Computed values

HZO (space group #4), Re_{Hf} defect, alloy with ordered site occupancies by DD-RSH-CAM -> shortest Re–O bond length, q = +3 1.73 Å, Δr(Re) from the lattice site, q = +3 0.07 Å, shortest Re–O bond length, q = +2 1.81 Å, Δr(Re) from the lattice site, q = +2 0.04 Å, shortest Re–O bond length, q = +1 1.94 Å, Δr(Re) from the lattice site, q = +1 0.05 Å